crystal & case & functional & remark & shortest edge of the pseudocubic cell [Å] & middle edge of the pseudocubic cell [Å] & longest edge of the pseudocubic cell [Å] \\
\hline
antipolar orthorhombic (Pbca) ZrO2 with Er on 6.25% of the cation sites and compensating vacancies on 1.56% of the O sites & clamped to the polar phase's (001) plane at -2% biaxial strain, in its own lowest orientation, one quasi-random Zr30Er2O63 cell & DFT-PBEsol & not checked against measurements & 4.963 & 5.159 & 5.269 \\
monoclinic P21/c ZrO2 co-doped with Al (3.12%) and V (3.12%) on the cation sublattice & fully relaxed Zr30AlVO64 supercell, one special quasi-random structure & DFT (LDA) & not checked against measurements & 5.068 & 5.139 & 5.249 \\
vacancy-compensated N-doped tetragonal Hf0.5Zr0.5O2 (P42/nmc), with N on 3.12% of anion sites and vacancies on 1.56% of O sites & coherent with the (111) plane of the polar phase at -2% biaxial strain, in its own most stable orientation, one SQS supercell (Hf16Zr16O61N2) & DFT-r2SCAN & not checked against measurements; the tetragonal cell has distorted in this method & 5.145 & 5.160 & 5.241 \\
antipolar orthorhombic (Pbca) ZrO2 with Lu on 6.25% of the cation sites and compensating vacancies on 1.56% of the O sites & clamped to the polar phase's (001) plane at 0% biaxial strain, in its own lowest orientation, one quasi-random Zr30Lu2O63 cell & r2SCAN+rVV10 & not checked against measurements & 5.052 & 5.071 & 5.274 \\
polar orthorhombic HfO2 (space group 29) with cation-site Y at 6.25% and compensating O vacancies on 1.56% of the O sublattice & coherent with the (001) plane of the polar phase at -2% biaxial strain, in its own most stable orientation, one SQS supercell (Hf30Y2O63) & r2SCAN+rVV10 & not checked against measurements & 4.934 & 5.140 & 5.267 \\
tetragonal P42/nmc HfO2 with Mg and Mo substituting 3.12% and 3.12% of the cations, respectively & fully relaxed Hf30MgMoO64 supercell, one special quasi-random structure & DFT-PBEsol & not checked against measurements & 5.049 & 5.052 & 5.172 \\
monoclinic P21/c ZrO2 co-doped with Ba (3.12%) and W (3.12%) on the cation sublattice & fully relaxed Zr30BaWO64 supercell, one special quasi-random structure & DFT (LDA) & not checked against measurements & 5.097 & 5.204 & 5.219 \\
germanium-doped Hf0.75Zr0.25O2, antipolar orthorhombic phase (Pbca), dopant concentration 6.25% of cation sites & fully relaxed Hf23Zr7Ge2O64 supercell, one special quasi-random structure & r2SCAN+rVV10 & not checked against measurements & 4.995 & 5.042 & 5.197 \\
polar orthorhombic (Pca21) Hf0.5Zr0.5O2 with Ga on 12.5% of the cation sites and compensating vacancies on 3.12% of the O sites & clamped to the polar phase's (111) plane at +2% biaxial strain, in its own lowest orientation, one quasi-random Hf14Zr14Ga4O62 cell & r2SCAN+rVV10 & not checked against measurements; the best-oriented polar phase is strongly distorted & 5.045 & 5.110 & 5.279 \\
Eu-doped tetragonal (P42/nmc) ZrO2 with Eu on 6.25% of cation sites and compensating vacancies on 1.56% of O sites & fully relaxed Zr30Eu2O63 supercell, one special quasi-random structure & DFT-r2SCAN & not checked against measurements & 5.115 & 5.124 & 5.214 \\
Hf0.25Zr0.75O2 with the monoclinic P21/c structure, Al acceptors on 6.25% of the cation sublattice, O-site vacancies (1.56%) providing charge compensation & fully relaxed Zr23Hf7Al2O63 supercell, one special quasi-random structure & DFT (LDA) & not checked against measurements & 5.074 & 5.130 & 5.235 \\
polar orthorhombic (Pca21) Hf0.5Zr0.5O2 with Sn on 6.25% of the cation sites & clamped to the polar phase's (001) plane at +2% biaxial strain, in its own lowest orientation, one quasi-random Hf15Zr15Sn2O64 cell & r2SCAN+rVV10 & not checked against measurements & 4.985 & 5.137 & 5.360 \\
antipolar orthorhombic (Pbca) ZrO2 co-doped with 6.25 cat.% La and 6.25 cat.% Ta & coherent with the (001) plane of the polar phase at -2% biaxial strain, in its own most stable orientation, one SQS supercell (Zr28La2Ta2O64) & DFT-PBEsol & not checked against measurements & 4.984 & 5.171 & 5.271 \\
HfO2 in the orthorhombic Pbcn structure with 6.25% Sn substitution on the cation sublattice & coherent with the (001) plane of the polar phase at -2% biaxial strain, in its own most stable orientation, one SQS supercell (Hf30Sn2O64) & DFT-PBEsol & not checked against measurements & 4.917 & 5.129 & 5.726 \\
polar orthorhombic ZrO2 (space group 29) with cation-site Zn at 3.12% and compensating O vacancies on 1.56% of the O sublattice & coherent with the (111) plane of the polar phase at -2% biaxial strain, in its own most stable orientation, one SQS supercell (Zr31ZnO63) & r2SCAN+rVV10 & not checked against measurements & 5.028 & 5.061 & 5.222 \\
antipolar orthorhombic (Pbca) HfO2 with Y on 6.25% of the cation sites and H on 3.12% of the anion sites & stress-free, one quasi-random Hf30Y2O62H2 cell & DFT (LDA) & not checked against measurements & 4.962 & 5.021 & 5.185 \\
non-polar orthorhombic (Pbcn) HfO2 with Gd on 12.5% of the cation sites and F on 6.25% of the anion sites & stress-free, one quasi-random Hf28Gd4O60F4 cell & DFT-PBEsol & not checked against measurements & 5.018 & 5.192 & 5.587 \\